IrBiO3 in No. 9 by r2SCAN+rVV10 => total magnetic moment per atom 0.00 μB per atom
Zn2SiO4-III in Pnma by PBEsol => formation energy -2.08 eV per atom [lab value: Zn2SiO4 (R-3): formation enthalpy = -1636.7 kJ/mol (298 K)]
NiNb2N4 in P4122 by r²SCAN => D_calc 6.05 g cm⁻³, formation energy with respect to competing phases 98 meV/atom, atomization energy per atom 5.96 eV per atom
V2IrO7 in No. 15 by HSE06+D3 => volume per atom 10.0 Å³ per atom
Fe2LaSiC in No. 63 by r²SCAN => volume per atom 15.1 Å³ per atom
BeIrFe2 in No. 131 by r2SCAN with spin-orbit coupling, self-consistent => MAE per unit volume K in r2SCAN with self-consistent spin-orbit coupling -9.94 MJ/m³, E_MCA per magnetic atom (self-consistent r2SCAN+SOC) -1.451 meV
Sr2RuO5 in Pnma by r²SCAN => D_calc 5.17 g cm⁻³, formation energy with respect to competing phases 39 meV/atom, atomization energy per atom 5.15 eV per atom
Y4MnFe3O12 in P21/c by r²SCAN => volume per atom 11.2 Å³ per atom
SnIn2O5 in No. 194 by r2SCAN+rVV10 => D_calc 6.95 g cm⁻³, formation energy with respect to competing phases 254 meV/atom, atomization energy per atom 4.55 eV per atom
Ru2Ba3P4 in No. 139 by r²SCAN => D_calc 4.79 g cm⁻³, formation energy with respect to competing phases 303 meV/atom, atomization energy per atom 4.43 eV per atom, DOS(E_F) 0.51 per eV per atom
HfAl2N3 in No. 156 by r²SCAN => D_calc 6.99 g cm⁻³, formation energy with respect to competing phases 23 meV/atom, atomization energy per atom 6.36 eV per atom, DOS(E_F) 0.04 per eV per atom
YIrS3 in Pnma by r²SCAN => B_0 112 GPa
Ir2Ni2S5 in No. 8 by r2SCAN+rVV10 => D_calc 7.59 g cm⁻³, formation energy with respect to competing phases 9 meV/atom, atomization energy per atom 4.99 eV per atom, DOS(E_F) 0.36 per eV per atom
Mg17In10O28(O2)4 in Cm by r²SCAN => volume per atom 11.2 Å³ per atom
Pd2CaBaO5 in No. 4 by r²SCAN => D_calc 5.80 g cm⁻³, formation energy with respect to competing phases 103 meV/atom, atomization energy per atom 4.64 eV per atom
Sn3TiO5 in No. 14 by r2SCAN+rVV10 => formation energy with respect to competing phases 50 meV/atom
Mn2Ti4Sc in No. 139, (101) surface plane by r²SCAN => work function Φ 3.64 eV
Bi5Sn3Sc in No. 156 by r2SCAN+rVV10 => formation energy -0.10 eV per atom
CrBeO3 in No. 31 by r²SCAN (remark: the magnetic order is undecided) => total magnetic moment per atom 0.40 μB per atom
Fe2SBr2 in No. 12 by r²SCAN => D_calc 4.72 g cm⁻³, formation energy with respect to competing phases 56 meV/atom, atomization energy per atom 3.59 eV per atom
AlSc2BiTe5 in No. 6 by r2SCAN+rVV10 => formation energy -0.95 eV per atom
TcTe2O6 in No. 108 by HSE06 => calculated bandgap energy 2.23 eV
ThBiAcO6 in No. 44 by r²SCAN => formation energy -2.64 eV per atom
AgC2Sb in No. 9 by r2SCAN+rVV10 => volume per atom 16.9 Å³ per atom
SnMnIr2 in No. 65 by r²SCAN => total magnetic moment per atom 0.00 μB per atom
Zn2PN3 in No. 44 by r²SCAN => rigidity modulus 101 GPa, elastic modulus (E) 258 GPa
CaMn3Ge in I4/mmm by r²SCAN (remark: the magnetic order is undecided) => maximum local moment m_max 3.91 μ_B, saturation magnetic polarisation J_s 0.00 T, unsigned degree of spin polarisation at E_F 0.00 %, magnetic energy difference ΔE = E_other − E_FM (lowest-energy other order) -177 meV per magnetic atom
Mo5Bi14O36 in No. 5 by r2SCAN+rVV10 => D_calc 8.08 g cm⁻³, formation energy with respect to competing phases 6 meV/atom, atomization energy per atom 4.77 eV per atom
Mg2ZrCrC2N2 in P63/mmc by r²SCAN => volume per atom 10.8 Å³ per atom
InFeO3 in No. 160 by r²SCAN => spin-spiral energy gain over the lowest collinear state 10.8 meV per magnetic atom, spin-spiral twist rate q 359 ° per nm, spin-spiral period length 2π/q 10 Å, deviation from collinearity of the nearest mutually rotated spins in the spin spiral 61 degrees
Sr2YGaO5 in Cc by r2SCAN+U => calculated minimum direct band gap 4.14 eV
alpha-PbO2-type GeO2 by r2SCAN+U => calculated minimum direct band gap 2.81 eV [lab value: GeO2 (rutile, P42/mnm): band gap = 4.6 eV]